DFT results

## CoV₁₁ (space group Immm, No. 71)
MEAM (force field) results
average volume per atom: 13.5 Å3/atom

## Ni₇Ta₂ (space group C2/m, No. 12)
EAM (force field) results
average volume per atom: 11.9 Å3/atom